Computed values

Formula; Space group; System; Functional; Calculated minimum direct band gap [eV]
Cd2SSe; P-4m2, tetragonal; +3% (110) biaxial strain; HSE06; 1.574